r2SCAN+rVV10 run on α-cristobalite SiO₂(101) slab bearing 4.9 single silanols (≡Si-OH) per square nanometer of surface, band of the Si-O stretch of OH bonded to Si (mixed with the bend of OH bonded to Si; motion of the slab's own bonds; the lower in wavenumber of 2 such; one mode per cell) at the reacting site before the step Zr-O-H* + HfCl4 → Zr-O-HfCl3* + HCl (earlier: ZrCl4 binds at O-H and loses Cl as HCl, then H2O replaces the grafted group's Cl with OH, releasing HCl (three times)), lateral cell size 1.6 nm² finished: mean bond length ⟨r⟩ of the stretching bonds = 1.627 angstrom, longitudinal interatomic force constant (Cartesian IFC) of the bond = 26.9 eV/Å², portion of the band attributable to the stated motion = 48 %